Simulation summary

HSE run on monoclinic Zn3SSe2 (Cm), neutral antisite S on the Se sublattice (site 3 of 4), 36-atom supercell, elemental reference states finished: E_form = -0.16 eV
SevenNet-0 (machine-learned potential) run on tetragonal SrRh2SiAs (I4mm), neutral Si vacancy, 25-atom supercell, elemental reference states finished: E_form = 2.36 eV
GGA-PBEsol run on tetragonal vanadium ruthenium molybdenum oxide VRuMo2O10 (P4), neutral Mo vacancy, 28-atom supercell, elemental reference states (remark: doubtful) finished: E_form = 7.54 eV
r²SCAN run on Rh3Sn (P63/mmc), neutral Sn-on-Rh antisite, 24-atom cell, Sn-rich finished: E_form = -0.14 eV
r²SCAN run on hexagonal magnesium rhodium silicide Mg2RhSi (P63/mmc), neutral Si vacancy, 32-atom supercell, elemental reference states finished: E_form = 2.69 eV
HSE run on tetragonal Ta-Mo compound Ta5Mo3 (P4/mmm), neutral Ta vacancy (site 3 of 3), 32-atom cell, Mo-rich growth conditions (remark: doubtful: it includes the strain energy of another functional's geometry) finished: E_form = 4.54 eV
HSE run on hafnium selenide Hf3Se2, neutral Se vacancy in a sheet, 20-atom cell, Hf-rich growth conditions (remark: doubtful: it includes the strain energy of another functional's geometry) finished: E_form = 1.23 eV
HSE run on monoclinic Ba-Ag-In compound BaAg6In6 (C2/m), neutral antisite Ba on the In sublattice (site 3 of 3), 26-atom supercell, elemental reference states (remark: doubtful: it includes the strain energy of another functional's geometry) finished: E_form = 1.12 eV
PET-MAD-S 1.6+D3(BJ) (machine-learned potential) run on hexagonal SnSSe (P63mc), neutral antisite Sn on the Se sublattice, 24-atom supercell, elemental reference states (remark: doubtful: a label or description may not fit the structure that was computed) finished: E_form = 1.56 eV
r²SCAN+rVV10 run on orthorhombic Ru-Pd-Ga-Al compound RuPdGaAl (Pmmm), neutral Pd vacancy, 32-atom supercell, elemental reference states finished: E_form = 1.48 eV
r²SCAN run on Ga4PAs3 (P3m1), neutral As vacancy (site 1 of 6), 48-atom cell, from the pure elements (remark: doubtful) finished: E_form = 3.68 eV
optB88-vdW run on tetragonal Ti-Pt-In compound Ti2Pt9In (P4/mmm), neutral antisite In on the Pt sublattice (site 2 of 4), 24-atom supercell, elemental reference states (remark: doubtful: it includes the strain energy of another functional's geometry) finished: E_form = 1.20 eV
OFR2 run on trigonal tantalum tungsten molybdenum nitride Ta2W3MoN6 (P3m1), neutral N vacancy (next to 3 Mo and 1 W), 48-atom supercell, elemental reference states (remark: doubtful: it includes the strain energy of another functional's geometry) finished: E_form = 1.25 eV
PET-OMat-S (machine-learned potential) run on orthorhombic cesium platinum nickel selenide Cs2Pt2NiSe4 (Fmmm), neutral Cs vacancy, 36-atom supercell, elemental reference states finished: E_form = 2.09 eV
GGA-PBEsol run on monoclinic lithium silver bismuth selenide LiAgBi2Se4 (P2/m), neutral Bi vacancy (site 2 of 2), 32-atom supercell, elemental reference states finished: E_form = 2.37 eV
r²SCAN run on cubic potassium niobium tin oxide K2NbSnO6 (Fm-3m), neutral Sn vacancy, 40-atom supercell, elemental reference states finished: E_form = 9.33 eV
HSE run on tetragonal platinum germanide Pt2Ge (I4/mmm), neutral Ge vacancy, 24-atom cell, Ge-rich growth conditions (remark: doubtful: it includes the strain energy of another functional's geometry) finished: E_form = 3.05 eV
GGA-PBEsol run on triclinic silica (P1), neutral Fe interstitial defect, 48-atom cell, O-rich growth conditions finished: E_form = 5.41 eV
r²SCAN run on monoclinic NaCdSbS3 (C2/c), neutral Cd vacancy (site 1 of 2), 24-atom supercell, elemental reference states finished: E_form = 3.52 eV
optB86b-vdW run on hexagonal titanium phosphide Ti5P3 (P63/mcm), neutral Ti vacancy (8-fold site), 32-atom cell, P-rich growth conditions (remark: doubtful: it includes the strain energy of another functional's geometry) finished: E_form = -0.17 eV
PET-OMat-S (machine-learned potential) run on hexagonal Ta-Ru compound TaRu3 (P63/mmc), neutral Ta vacancy, 24-atom cell, Ru-rich growth conditions finished: E_form = 3.14 eV
LDA run on monoclinic In8PAs3Sb4 (Pm), neutral antisite As on the In sublattice (site 8 of 8), 32-atom supercell, elemental reference states (remark: doubtful: it includes the strain energy of another functional's geometry) finished: E_form = 1.50 eV
r²SCAN run on trigonal Au-Ag compound AuAg (P-3m1), neutral Ag vacancy, 36-atom cell, Au-rich growth conditions finished: E_form = 0.62 eV
MACE-MPA-0 (machine-learned potential) run on orthorhombic In5Ga3P3As5 (Pmm2), neutral antisite As on the In sublattice (next to 2 As and 2 P), 32-atom supercell, elemental reference states finished: E_form = 1.41 eV